Computed values

YVO3 (space group P63mc) by r²SCAN+U (remark: the magnetic order is undecided) -> highest magnetic moment on any atom 1.48 μ_B, saturation magnetic polarisation J_s 0.00 T, ferromagnetic stabilization energy relative to the lowest competing magnetic order 0.0 meV per magnetic atom; vs expt.: YVO3 (phase not stated): ordered moment = 1 μB (for V, C-type phase between 77 and 116 K, noncollinear, neutron scattering)
NbOF (space group R-3m) by r²SCAN -> cell volume per atom 13 Å3/atom